DFT results

Cu [#225], atomic iodine adsorbed on the (111) surface, I in a mid-terrace fcc site on unreconstructed vicinal (332), coordinated to 3 terrace Cu, close-packed B-type steps (triangular microfacet), terrace width 11.7 Å, one I per 7.6 Å of step by DFT-PBEsol (remark: not checked against measurements) → ΔE vs. lowest-energy terrace site 0.01 eV